We ran GGA-PBEsol on niobium segregated at the Ru(0001)∥Ta-terminated WC-type TaN(0001) coincidence interface (solute coverage 1 atom per 1.01 nm², 16:13 coincidence cell, 13.9° rotation, TaN strained 2.2% and 2.2%) (remark: not checked against measurements; an idealized interface, with no sites tried inside the TaN) and found that its segregation energy from a substitutional site in bulk Ru (negative if bound) (most stable site) is -0.21 eV. When F at the (21-31) twin boundary in hcp Ru (substituting on the most compressed Ru site, one solute atom per 0.93 nm²) is calculated with r²SCAN (remark: this method missed its lab check), the segregation energy from a substitutional site in bulk Ru (negative if bound) is -0.68 eV.